Simulation summary

A neutral oxygen interstitial defect (O<sub>i</sub>) in NbW<sub>2</sub>MoS<sub>8</sub> in Pmm2, no. 25 (24-atom cell, from the pure elements) was studied in r2SCAN+rVV10 (remark: doubtful: it includes the strain energy of another functional's geometry), where its energy of formation equals 0.8 eV.
Within PET-MAD-S 1.6 (machine-learned potential), a neutral Se vacancy (next to 3 Nb) in WNbS2Se2 in P3m1 (24-atom cell, from the pure elements) (remark: doubtful: it includes the strain energy of another functional's geometry) is found to have an energy of formation of 2.3 eV.
A neutral aluminum vacancy (V<sub>Al</sub>) (next to 1 As and 3 P) in Al<sub>5</sub>P<sub>4</sub>As in Cm, no. 8 (30-atom cell, from the pure elements) was studied in PBE (remark: doubtful: it includes the strain energy of another functional's geometry), where its energy of formation equals 4.8 eV.
A neutral hydrogen interstitial defect (H<sub>i</sub>) in Si<sub>3</sub>As<sub>4</sub> in P-43m, no. 215 (28-atom cell, Si-rich) was studied in LAK (remark: doubtful: it includes the strain energy of another functional's geometry), where its energy of formation equals 1.8 eV.
A neutral sulfur vacancy (V<sub>S</sub>) in Sr<sub>4</sub>Se<sub>3</sub>S in Pm-3m, no. 221 (32-atom cell, from the pure elements) was studied in r2SCAN+rVV10 (remark: doubtful: it includes the strain energy of another functional's geometry), where its energy of formation equals 5.4 eV.
Within PET-OMat-S+D3(BJ) (machine-learned potential), a neutral C vacancy (4-fold site) in PbSi4C5 in I-4 (30-atom cell, from the pure elements) is found to have an energy of formation of 3.7 eV.
A neutral hafnium-on-zirconium antisite defect (Hf<sub>Zr</sub>) in HfZrO<sub>3</sub>S in Pmm2, no. 25 (24-atom cell, from the pure elements) was studied in PBEsol (remark: doubtful), where its energy of formation equals 0.0 eV.
A neutral germanium-on-palladium antisite defect (Ge<sub>Pd</sub>) (site 1 of 2) in PdNiGe in Pmn2<sub>1</sub>, no. 31 (24-atom cell, from the pure elements) was studied in PET-OMat-S (machine-learned potential), where its energy of formation equals 1.8 eV.